MnO₈Sr₆ (Fm3̄m) by r2SCAN+U (remark: without LO-TO splitting) -> highest phonon wavenumber at q = 0 (without LO–TO splitting) 477 cm⁻¹
D024 HfPt3 (P63/mmc) by DFT-r2SCAN (remark: without LO-TO splitting) -> highest phonon wavenumber at q = 0 (without LO–TO splitting) 183 cm⁻¹
Pt₂Se₃Te (C2/m) by HSE06+SOC -> undoped conductivity-to-relaxation-time ratio in the third most conductive principal direction at 300 K 0.0097 ×10¹⁸ per Ω m s, undoped conductivity-to-relaxation-time ratio in the third most conductive principal direction at 600 K 0.42 ×10¹⁸ per Ω m s, undoped conductivity-to-relaxation-time ratio in the third most conductive principal direction at 900 K 1.8 ×10¹⁸ per Ω m s
Ba₂FO₃Sc (I4mm), holes by HSE06+SOC -> thermopower at 600 K for a doping level of 1e+18 cm⁻³ 729 μV K⁻¹, thermopower at 600 K for a doping level of 1e+19 cm⁻³ 530 μV K⁻¹, thermopower at 600 K for a doping level of 1e+20 cm⁻³ 334 μV K⁻¹, thermopower at 600 K for a doping level of 1e+21 cm⁻³ 154 μV K⁻¹
Al₂Cu₂SeTe₃ (C2) by r2SCAN+rVV10 and r2SCAN -> dominant Raman mode frequency 152 cm⁻¹, percentage of the total Raman spectral area in the strongest line 28, scattering efficiency of the most intense Raman band 1700 ×10⁻⁹ per cm per sr, summed Raman efficiency ΣS_i (all peaks) 5900 ×10⁻⁹ per cm per sr, ⟨ε∞⟩ 8.25
AsFeNTh (P4/nmm), temp. 300 K by DFT-r2SCAN -> cubic-to-harmonic force ratio in percent at classical thermal displacements 15, percentage contribution of four-phonon processes to the scattering of heat-carrying phonons 14, percentage contribution of tunneling to thermal conductivity 0.00
orthorhombic perovskite calcium hafnium sulfide, holes by r2SCAN+SOC -> thermopower at 900 K for a doping level of 1e+18 cm⁻³ 654 μV K⁻¹, thermopower at 900 K for a doping level of 1e+19 cm⁻³ 457 μV K⁻¹, thermopower at 900 K for a doping level of 1e+20 cm⁻³ 273 μV K⁻¹, thermopower at 900 K for a doping level of 1e+21 cm⁻³ 134 μV K⁻¹
ErGeNaO₄ (Pnma) by DFT-r2SCAN (remark: without LO-TO splitting) -> highest phonon wavenumber at q = 0 (without LO–TO splitting) 846 cm⁻¹
Rb2Te2 (P-62m) by r2SCAN and r2SCAN+rVV10 (remark: signs depend on the cell's orientation) -> 11 component of the linear electro-optic tensor r -0.22 pm/V
Bi₂Ir (P2₁/c), holes by r2SCAN+SOC (remark: The undoped crystal's own electrons and holes change the coefficient by 10 μV/K or more up to 10²⁰ per cm³ at 300 K, up to 10²⁰ at 600 K and up to 10²¹ at 900 K, and the second set's often at heavier doping and lower temperature too. Those values, of which some even have their sign reversed, hang on the overlap, and on giving electrons and holes the same relaxation time. HSE06 gives these bands a gap of 0.07 eV) -> peak τ-scaled power factor σS²/τ at 300 K under the constraint abs(S) ≥ 100 μV K⁻¹ 14 ×10¹⁰ W/(m K² s)
Ag₃O₄Ru (P4₁22) by DFT-r2SCAN -> total magnetic moment per atom 0.0 μB per atom
GeHgS (Pmmn) by HSE06+SOC -> Seebeck coefficient along c at zero doping and T = 300 K -1 μV K⁻¹, Seebeck coefficient along c at zero doping and T = 600 K -5 μV K⁻¹, Seebeck coefficient along c at zero doping and T = 900 K -18 μV K⁻¹